compound  symmetry  case  method  energy relative to the unstrained cell [meV/atom]  mean in-plane stress, positive in tension [GPa]
2H-SiC  P6$_{3}$mc  +1.6% (11$\bar{2}$0) biaxial strain, out-of-plane dimension fixed  GFN1-xTB (tight binding)  8.920  7.657
rock-salt PbSe  -  biaxially strained by -1% in the (111) plane  PBEsol  1.279  -0.658